Simulation summary

Te2SO3 (#4) by r²SCAN+rVV10 -> heat of formation -0.86 eV/atom
RuSbTe4 (#6) by r²SCAN+rVV10 -> heat of formation -0.21 eV/atom
CuNi2PtO5 (#8) by r²SCAN+U -> heat of formation -0.93 eV/atom
La3Cu2InO9 (#165) by r²SCAN+U -> heat of formation -2.42 eV/atom
BaAu3GaS4 (#2) by r2SCAN meta-GGA -> heat of formation -0.84 eV/atom
MgSi2Se5 (#12) by r²SCAN+rVV10 -> heat of formation -0.69 eV/atom
PbAu2O5 (#63) by r²SCAN+rVV10 -> heat of formation -0.39 eV/atom
MnPdAl2 (#139) by r2SCAN meta-GGA -> heat of formation -0.54 eV/atom
Au2TaF3 (#11) by r2SCAN meta-GGA -> heat of formation -2.03 eV/atom
CoThCl6 (C2/c) by HSE06+D3 -> heat of formation -2.02 eV/atom
In2BiSb (#65) by r²SCAN+rVV10 -> heat of formation -0.04 eV/atom
Hg3Bi2P4 (#6) by r²SCAN+rVV10 -> heat of formation 0.04 eV/atom
FeAu3As (#139) by r²SCAN+rVV10 -> heat of formation 0.12 eV/atom
Ca2GaSnN3 (#14) by r2SCAN meta-GGA -> heat of formation -0.73 eV/atom
Co3SiC (Cmcm) by DFT (PBEsol) -> heat of formation -0.25 eV/atom
Pt2VO7 (#2), nonmagnetic calculation by r²SCAN+rVV10 -> heat of formation -1.22 eV/atom
Cs4AgI3 (#229) by r2SCAN meta-GGA -> heat of formation -1.30 eV/atom
La4Ga2SbP (#38) by SCAN -> heat of formation -1.10 eV/atom
Mn2IrO6 (#60) by r²SCAN+U -> heat of formation -1.52 eV/atom
NbV2In (Fm-3m) by DFT (PBEsol) -> heat of formation 0.06 eV/atom
La3Pt2CuAu3 (P-62m) by r2SCAN meta-GGA -> heat of formation -0.94 eV/atom
VO(AsO4) (#9) by r2SCAN meta-GGA -> heat of formation -1.79 eV/atom
CaMn2Co5 (#129) by r2SCAN meta-GGA -> heat of formation 0.12 eV/atom
Ca6Pd5RhF24 (#2) by HSE06 hybrid DFT -> heat of formation -2.73 eV/atom
MnFeSc2O6 (#150) by r²SCAN+U -> heat of formation -2.89 eV/atom
FeZnP2 (P63/mmc) by r2SCAN meta-GGA -> heat of formation -0.09 eV/atom
Fe3AlO6 (#33) by r²SCAN+U -> heat of formation -2.10 eV/atom
SrRuO4 (#57) by r2SCAN meta-GGA -> heat of formation -1.76 eV/atom
AuMoN (#11) by r2SCAN meta-GGA -> heat of formation -0.31 eV/atom
Ca2NiMoO6 (#2) by r²SCAN+U -> heat of formation -2.38 eV/atom
Sr5Fe3F19 (#9) by r²SCAN+U -> heat of formation -3.54 eV/atom
SnMo2O6 (#14) by r2SCAN meta-GGA -> heat of formation -2.02 eV/atom